Calculations on scheelite-type calcium molybdenum oxide with r²SCANh yield a net spin moment of 0.00 μB/atom. With r2SCAN meta-GGA, we obtain for ScMnGe (P-62m) a calculated density of 5.53 g/cm3, a decomposition energy (negative if stable) of -48 meV per atom, an E_coh per atom of 4.39 eV atom⁻¹ and a D(E_F) of 0.61 per eV per atom. Calculations on Th3Cu2Ge4 (C2/m) with r2SCAN meta-GGA yield a shear modulus of elasticity of 70 GPa and a modulus of elasticity in tension of 174 GPa. With r2SCAN meta-GGA, we obtain for B2 PtAl (Pm-3m) a V/N of 14.4 Å³/atom.